the gas-phase abstraction TiCl4 + SiCl3 → TiCl3 + SiCl4
functional: transition-state theory with Eckart tunneling on ωB97M-V//ωB97X-D3(BJ)
remark: not checked against measurements; overstated, as the saddle lies below the reactants
log10 of the reaction probability per collision (100 °C, high-pressure limit): -5.0
log10 of the reaction probability per collision (200 °C, high-pressure limit): -5.2
log10 of the reaction probability per collision (300 °C, high-pressure limit): -5.3
log10 of the reaction probability per collision (400 °C, high-pressure limit): -5.4

Ta4N5 (space group I4/m), dissolved Cu, rich limits set by the pure elements or spontaneous vacancies, ignoring other compounds
functional: r2SCAN
remark: not checked against measurements; this route is in doubt
equilibrium activation energy of diffusion as an interstitial, from its most stable site (Ta-rich): 5.09 eV
equilibrium activation energy of diffusion as an interstitial, from its most stable site (N-rich): 5.35 eV

adsorbate reaction NH* + O* ⟶ OH* + N* on the (10-15) surface of ruthenium
functional: RPBE//rev-vdW-DF2
remark: not checked against measurements
reaction energy (each species adsorbed separately): 0.09 eV

tantalum diboride (space group P6/mmm), Co_B
functional: RPBE on r2SCAN geometries
remark: not checked against measurements
solution energy (against bulk Co and bulk B): -0.53 eV

polar Pca2₁ phase of ZrO2 with 3.12 cat.% Ca and compensating vacancies on 1.56% of O sites, (111) epitaxial film, biaxial strain of -2%, alloy modelled by one Zr31CaO63 SQS, spatially uniform switching where the spacer layers turn polar and the polar layers turn into spacers
functional: LDA
remark: the same calculation in r2SCAN+rVV10 missed its lab check; real films switch at far lower fields
intrinsic coercive field from the path's steepest slope (forward): 11.1 MV/cm
intrinsic coercive field from the path's steepest slope (backward): 7.8 MV/cm

ZrAl (space group Cmcm), Cl substituting for Al in an off-center position
functional: LAK + defect scattering theory
remark: not checked against measurements
residual resistivity in the dilute limit (averaged over directions): 27.1 μΩ cm per at.%

ZnO:Sb (P6₃mc) with [Sb] = 8.8×10²⁰ cm⁻³ (2.08% of Zn sites), neutral dopant in a 3m configuration, repeated periodically, cell clamped at the dopant-free r2SCAN lattice, SO coupling ignored
functional: r2SCAN
remark: not checked against measurements; another form is close in energy, and other methods may prefer it; one dopant per cell can't show mixed charge states
number of free electrons per dopant: 1

wurtzite AlN (space group P63mc), O on N's site next to a vacancy of N, charge +1, spin 1/2, about Cs symmetry, nucleus: Al with 3 N at 1.88 to 1.92 Å, 2.92 Å from the atom with the most spin
functional: PBEsol on HSE06 geometries
quadrupole coupling eQVzz/h of ²⁷Al: 8.99 MHz
net spin on the atom (in its Voronoi cell): 0.099 electrons

gas-phase ion-pair formation e⁻ + SnMe2Br2 → SnMeBr2⁻ + CH3⁺ + e⁻
functional: B2GP-PLYP-D3(BJ)//ωB97X-D3(BJ)
remark: not checked against measurements
thermochemical threshold energy at 0 K: 9.38 eV

gaseous B(vinyl)3
functional: PBE0-D3(BJ)
dipole moment: 0.09 D
HOMO energy: -7.72 eV
calculated HOMO-LUMO gap: 5.56 eV
zero-point energy: 347.7 kJ/mol
standard entropy at 298 K: 366 J/(mol K)
harmonic wavenumber of the strongest infrared band: 1459 cm-1

zinc blende carborundum, Ti_C, charge state +2, off-site Ti (interstitial–vacancy-like), free-carrier scattering neglected, defect concentration 1×10²⁰ cm⁻³
functional: r2SCAN + T-matrix and Boltzmann transport
remark: this method missed its lab check on dopants that give free carriers; the defect's scattering is probably a little low
mean phonon-defect scattering rate (2 THz): 0.57 ns⁻¹
mean phonon-defect scattering rate (3 THz): 3.7 ns⁻¹
mean phonon-defect scattering rate (4 THz): 19 ns⁻¹
mean phonon-defect scattering rate (6 THz): 250 ns⁻¹
mean phonon-defect scattering rate (8 THz): 260 ns⁻¹
mean phonon-defect scattering rate (12 THz): 200 ns⁻¹

gas-phase reaction Al(iPr-amd)I2 → AlI2 + iPr-amd, iPr-amd: N,N'-diisopropylacetamidinate
functional: RPBE//PBE0-D3(BJ)
remark: not checked against measurements
reaction enthalpy at 298 K: 408.3 kJ/mol